DFT results

Calculations on Zn3CoN (space group P4/mmm) with r²SCAN yield a net magnetic moment μ of 0.18 μB/atom.

With PET-OMat-S (machine-learned potential), we obtain for trigonal Cd3ZnS3Te (space group P3m1) (+3% equibiaxial strain in (0001), other strain components zero) (remark: without LO-TO splitting) a maximum zone-center phonon frequency (no LO-TO splitting) of 285 1/cm.

With DD-RSH-CAM, we obtain for tetragonal NaAgCdGeSe4 (space group I-4) (+1% strain applied along the [100] axis) a calculated energy gap of 2.33 eV.

With GGA-PBEsol, we obtain for tetragonal TiCu3Al2 (space group P4/mmm) a formation enthalpy of -0.22 eV atom⁻¹.